DFT results

In₂O₃ with an amorphous structure, O atom (bonded to 4 In; 2.59 Å from the defect) at interstitial H (charge -1; as H on metal; nearest metals In at 1.9 Å, In at 2.0 Å, In at 2.9 Å, In at 3.3 Å and In at 3.4 Å) by HSE06 on r2SCAN geometries (remark: such values missed their lab check; a learned potential made the glass; the structure isn't a minimum in HSE06; usually not the lowest form at this charge) → ¹⁷O C_Q 2.76 MHz
amorphous In-Zn oxide (In:Zn = 1:3), O atom (bonded to 4 Zn; 2.66 Å from the defect) at interstitial H (charge -1; as a hydroxyl; nearest metals Zn at 2.3 Å, Zn at 2.4 Å, Zn at 2.5 Å, Zn at 2.5 Å and Zn at 2.5 Å) by HSE06 on r2SCAN geometries (remark: such values missed their lab check; a learned potential made the glass; it may ionize in a larger cell; metals trap two of the electrons, and in HSE06 such forms are almost never as stable as charge +1) → ¹⁷O C_Q 1.99 MHz
amorphous In-Ga-Zn-O (In:Ga:Zn = 5:1:6), O atom (bonded to 1 In and 3 Zn at 1.87 to 2.27 Å), sample 5, generated by quenching, no defect introduced by HSE06 on r2SCAN geometries (remark: such values missed their lab check; a learned potential made the glass) → ¹⁷O C_Q 2.63 MHz
amorphous In-Ga-Zn-O (In:Ga:Zn = 4:1:1), O atom (bonded to 2 In, 1 Ga and 1 Zn; 2.69 Å from the defect) at interstitial H (charge +1; as a hydroxyl; nearest metals In at 2.7 Å, Zn at 2.7 Å, Zn at 2.8 Å, In at 2.8 Å and In at 2.9 Å) by LAK on r2SCAN geometries (remark: such values missed their lab check; a learned potential made the glass) → ¹⁷O C_Q -2.84 MHz